r2SCAN+rVV10 run on hexagonal WS2 in #194, polytype 2H, shear plane (10-10), shear direction [-12-10], other σij = 0 (remark: past the first instability in r2SCAN+rVV10) finished: stored elastic energy under 14% shear deformation = 99.6 meV/atom, stored elastic energy under 17.5% shear deformation = 147.9 meV/atom, stored elastic energy under 21% shear deformation = 200.1 meV/atom, stored elastic energy under 24.5% shear deformation = 252.9 meV/atom, stored elastic energy under 28% shear deformation = 303.5 meV/atom
HSE06 run on wurtzite AlN in P63mc, Ca on Al's site next to Ti on Al's site, charge -1, spin 1/2, about Cs symmetry, nucleus: Al with 4 N at 1.84 to 1.90 Å, 3.16 Å from the atom with the most spin, mean of 2 alike (remark: the isotropic part lacks core polarization) finished: isotropic component of the aluminum-27 hyperfine interaction = 9.44 MHz, ²⁷Al anisotropic hyperfine constant b (A∥ = a + 2b) = 0.97 MHz